Computed values

- bare AlN(10-10), N atom (in C6H18HfN3; bonded to 2 C and Hf, and to Al of the surface; one of 2 alike) of the adsorbed product of the step Hf(NMe2)4 → Hf(NMe2)3* + NMe2*, coverage 1.08 per nm²: r²SCAN ΔSCF on r²SCAN+rVV10 geometries (remark: not checked against measurements; the product may have lower forms) N 1s core-level shift with respect to N bound to 2 C and Hf in gas-phase Hf(NMe2)4 0.68 eV, initial-state component of the N 1s XPS chemical shift with respect to N bonded to 2 C and Hf in gaseous tetrakis(dimethylamido)hafnium 1.73 eV, final-state contribution to the N 1s binding energy shift relative to N bonded to 2 C and Hf in gas-phase Hf(NMe2)4 -1.05 eV
- amorphous TiO2 surface with OH groups at a density of 4.1 nm⁻², following the adsorption step Ru(PhEt)(Et-chd) + O-H* → O-Ru(PhEt)(Et-chd·H)*, reaction Ru(PhEt)(Et-chd·H)* + H2 → RuH(PhEt)* + Et-chd·H2, 10 Pa gas pressure, 1.46 nm² cell: transition-state theory on r²SCAN+rVV10 (remark: not checked against measurements; a higher saddle may lie on the way; a lower path may exist; one patch of a glass that a learned potential made; the precursor's own reaction is doubtful; the saddle may be that of another motion; with estimated vibrations) log10(r_net / s⁻¹) per site at 150 °C, competing reactions neglected -12.0, log10(r_net / s⁻¹) per site at 250 °C, competing reactions neglected -9.0, log10(r_net / s⁻¹) per site at 350 °C, competing reactions neglected -6.9, log10(r_net / s⁻¹) per site at 450 °C, competing reactions neglected -5.3
- bare (0001)-oriented ruthenium surface, B atom (in B2H5; bonded to 3 H and B, and to 2 Ru of the surface) of reacted B2H6 (split into B2H5 (on Ru) and H (on Ru)), surface coverage 0.99 nm⁻²: PBEsol ΔSCF on r²SCAN+rVV10 geometries (remark: not checked against measurements; other products may be lower) B 1s binding energy shift with respect to B bound to 4 H and another B in gaseous B2H6 (adsorbate-free surface's work function added) -2.62 eV
- polar orthorhombic (Pca21) Hf0.5Zr0.5O2, (001) film at +3% biaxial strain, one quasi-random Hf16Zr16O64 cell, uniform polarization reversal with oxygen crossing the cation planes, through Pbcm: r²SCAN+rVV10 (remark: this method missed its lab check; real films switch at far lower fields) E_c,int from the path's maximum slope, forward direction 14.7 MV/cm, theoretical intrinsic coercivity from the steepest slope of the polarization-reversal path, backward 14.8 MV/cm
- slab model of the orthorhombic Pca21 Hf0.5Zr0.5O2 (010) surface (free-standing, 6 cation layers), polar axis along c, alternating Hf and Zr planes, 2 NH3 adsorbed per 27 Å² surface cell on each side: r²SCAN+rVV10 (remark: not checked against measurements) fraction of the bulk polar displacement present at the slab centre, along the bulk polar direction 110 %, magnitude of the in-plane relative cation–anion displacement in the middle of the slab 0.316 Å, magnitude of the cation off-centring relative to the anions, perpendicular to the surface, at the centre of the film 0.000 Å
- non-crystalline InGaZnO4 formed by cooling at 270 kelvin per picosecond, Ga atom (neighbours O at 1.78, 1.80 and 1.80 Å; nearest metal Ga at 3.17 Å; 2.43 Å from the defect) at an O vacancy (charge +2; the missing O was bonded to 1 In, 1 Ga and 2 Zn; nearest metals In at 2.2 Å, Ga at 2.4 Å, Zn at 2.4 Å, Zn at 2.5 Å and In at 3.6 Å): r2SCAN (remark: not checked against measurements; a learned potential made the glass; without the cell's charged background, about 0.2 eV higher per unit of positive charge; with the core hole its sign may differ) initial-state Ga 1s core-level binding energy shift relative to the Ga average in the defect-free film 1.43 eV, ΔE_B(Ga 1s, initial state) with respect to the same site in the defect-free cell 1.25 eV
- bixbyite indium oxide, zirconium-oxygen pair (Zr_In–O_i), charge +1, on the In site with 6 O at 2.13 to 2.23 Å, atom: Zr with 7 O at 2.09 to 2.21 Å, part of the defect: HSE06 ΔSCF on r²SCAN geometries (remark: such values missed their lab check, which had only other elements) Zr 3d core-level binding energy shift relative to substitutional Zr on the In site in charge state +1 -0.15 eV
- halite-structured GaN with a cation-site Zn occupancy of 6.25% and compensating nitrogen vacancies making up 2.08% of the N sublattice, 0 GPa, Ga45Zn3N47 quasirandom supercell, single configuration: r²SCAN+rVV10 Bader charge of Ga (average) 1.74 e, Bader charge of Zn (average) 1.21 e, Bader charge of N (average) -1.75 e
- gaseous Ir(CH3)(chd), chd: 1,3-cyclohexadiene: ωB97X-D3(BJ) total dipole moment 1.82 D
- gaseous Ru(OMe), name: methoxoruthenium: CCSD(T)//ωB97X-D3(BJ) (remark: not checked against measurements; not a one-electron transition, so may not be a spectrum's first strong band) vertical electron affinity (VEA) 1.02 eV
- reactant complex of the gas-phase abstraction Rh(acac)3 + OH → Rh(CH3C(O)CHC(CH2)O)(acac)2 + H2O, doublet; acac: acetylacetonate: PW6B95-D3(BJ)//ωB97X-D3(BJ) (remark: not checked against measurements) enthalpy at 298 K with respect to the infinitely separated reactants -45.0 kJ mol⁻¹
- β-silicon nitride, manganese substitutional on silicon (MnSi), charge state +1, S = 1, approximately Cs symmetry: PBEsol on HSE06 geometries total spin population on the Mn atoms 1.65 electrons, total spin population on the N atoms 0.27 electrons, total spin population on the Si atoms 0.08 electrons
- cleavage of Si(CH3)(OC(CH3)(CHC(CH3)(O))) adsorbed on Co(0001) into surface-bound SiOC(CH3)(CHC(CH3)(O)) and CH3 fragments: optB88-vdW//rev-vdW-DF2 (remark: the same calculation in rev-vdW-DF2 missed its lab check) transition-state energy relative to the adsorbed reactant 1.73 eV
- oxygen interstitial defect in a-In-Ga-O, In/Ga = 1/1, peroxide-type site, coordination in charge state 0: O_a (Ga 1.90 Å, In 2.43 Å), O_b (In 2.12 Å, In 2.14 Å): r2SCAN (remark: a learned potential made the glass; not checked against measurements, and a related check on crystals missed; the RPA puts such levels lower in energy; one site in one model) (0/2-) charge transition level below the CBM 0.62 eV
- CF2 on hydroxylated β-phase Ga2O3(010), 5.8 terminal and 5.8 bridging OH per nm², coverage 0.73 per nm², reacted: CHOF2 (with OH from the surface, on Ga): r²SCAN+rVV10 (remark: not checked against measurements; other products may be lower) reactive adsorption energy E_ads vs. gas-phase adsorbate (more negative = stronger binding) -2.02 eV
- gas-phase reaction Hf(MeCp)2(CH3)2 + B(OH)(OSiH3)2 → Hf(OB(OSiH3)2)(MeCp)(CH3)2 + MeCpH, second reactant: a molecular model of boron's hydroxyl; surface modeled: silica; MeCpH: 1-methylcyclopentadiene: PBE0-D3(BJ)//ωB97X-D3(BJ) (remark: not checked against measurements) Δ_rH(298 K) 3.7 kJ mol⁻¹
- sinoite (disilicon dinitride oxide), oxygen vacancy (VO), spin-polarized, total moment 0 μB at charge state +2 and 1 μB at charge state +1: r2SCAN (remark: one charge is never the lowest (negative U); this method missed its lab check) (2+/+) charge transition level above the VBM 0.89 eV, (2+/+) charge transition level below the CBM 4.74 eV
- pair of neutral Sr and Mo atoms in vacuum, lowest-lying state found, unrestricted orbitals: scalar-relativistic PBE0 (remark: unlike r2SCAN's) net unpaired electron count at an internuclear distance of 0.3 Å 2, net unpaired electron count at an internuclear distance of 1.4 Å 2, net unpaired electron count at an internuclear distance of 1.5 Å 2, net unpaired electron count at an internuclear distance of 1.6 Å 2, net unpaired electron count at an internuclear distance of 1.8 Å 2
- indium zinc oxide (amorphous, 5 In per 1 Zn), O atom (bonded to 4 In; 2.96 Å from the defect) at interstitial H (charge -1; as H on metal; nearest metals In at 1.8 Å, In at 2.6 Å, In at 2.7 Å, In at 3.0 Å and In at 3.1 Å): HSE06 on r²SCAN geometries (remark: such values missed their lab check; a learned potential made the glass; usually not the lowest form at this charge) ¹⁷O quadrupole coupling constant (C_Q) -2.00 MHz
- Mo6SbS8 (space group R-3), structure optimized with r2SCAN: r²SCAN+SOC + Boltzmann transport with a constant relaxation time (remark: the same calculation in r2SCAN missed its lab check on Hall coefficients for a constant mean free path; a component's sign depends on the scattering that is assumed; so anisotropic that a polycrystal's value can lie far from the mean) ordinary Hall coefficient for B ∥ a and ω_cτ ≪ 1 at 295 K (R_H < 0 for electrons) -1.31 ×10⁻¹⁰ m³/C, ordinary Hall resistivity per unit field ρ_H/B at 295 K for weak B along c (negative for electron-like conduction) -2.65 ×10⁻¹⁰ m³/C, direction-averaged ordinary low-field Hall coefficient R_H at 295 K (negative for electrons) -1.75 ×10⁻¹⁰ m³/C
- indium zinc oxide (amorphous, 1 In per 3 Zn), O atom (bonded to 4 Zn at 1.91 to 2.18 Å), no defects, quench #3: r²SCAN with semicore states (remark: such values missed their lab check; a learned potential made the glass) ¹⁷O quadrupole coupling constant (C_Q) 2.69 MHz
- Nb-doped ZnO (P63mc, 6.25% of Zn sites substituted, 2.6×10²¹ cm⁻³), neutral dopants in a periodic supercell, undoped r2SCAN lattice parameters, without SOC: HSE06 on r²SCAN geometries (remark: not checked against measurements; one dopant per cell can't show mixed charge states) number of free electrons per dopant atom 1
- gaseous W(SiCl3)Cl4: ωB97X-D3(BJ) total dipole moment 1.17 D
- gaseous AuCl(CO), name: carbonylchlorogold: ωB97M-V//ωB97X-D3(BJ) proportion of C 2p character in the extra electron's orbital in the optimised anion structure 51 %, proportion of O 2p character in the extra electron's orbital in the optimised anion structure 23 %, proportion of Au 6s character in the extra electron's orbital in the optimised anion structure 10 %, proportion of Cl 3p character in the extra electron's orbital in the optimised anion structure 5 %, weight of the relaxed anion's excess-electron orbital outside the span of the occupied free-atom shells 5 %, r_rms (added-electron orbital, anion at its optimized geometry) 1.9 Å